Simulation summary

| Crystal | System | Functional | Remark | Result |
|---|---|---|---|---|
| substitutional Cl on the Se sublattice next to an adjacent V_Se in the same Se sublayer of unsupported monolayer 2H-WSe2 | - | r²SCAN+rVV10 | - | ground-state charge for electron chemical potential at midgap 0.00 e |
| O vacancy near the amorphous Al2O3/amorphous In3GaZn2O8 interface | at a depth of 5.2 Å in amorphous In3GaZn2O8 from interface 2, with 2 In and 2 Zn nearest neighbors | TASK | one site in one model; a metastable level in HSE06; the glass itself may hold the carrier; a lower structure may be missing; the same calculation in HSE06 missed its lab check | thermodynamic transition level ε(+2/+1) relative to the valence band maximum of amorphous In3GaZn2O8 2.06 eV |